DFT results

reaction Ru(Me-amd)2* → Ru(CH3NC(CH3)NCH2)(Me-amd)* + H* on Al/Ru-terminated RuAl(110), Me-amd: N,N'-dimethylacetamidinate; optB88-vdW//rev-vdW-DF2 (remark: this method puts whole depositions too far uphill); reaction energy (each species adsorbed separately) -0.20 eV
the reaction AlClI3* → AlClI2* + I* on Al-terminated NiAl(100); optB88-vdW//rev-vdW-DF2 (remark: this method puts whole depositions too far uphill; an adsorbate has partly split); reaction energy (each species adsorbed separately) -0.11 eV